Computed values

[r2SCAN+rVV10] Ba2Mn2Sb2O (space group P6_3/mmc), (0001)-oriented surface, BaO-terminated, with Mn beneath, from the bulk band edges: electron affinity = 0.97 eV
[HSE06] BaPdS2 (space group Cmcm), (110) surface, ending in Ba over S, from the bulk band edges: electron affinity = 2.90 eV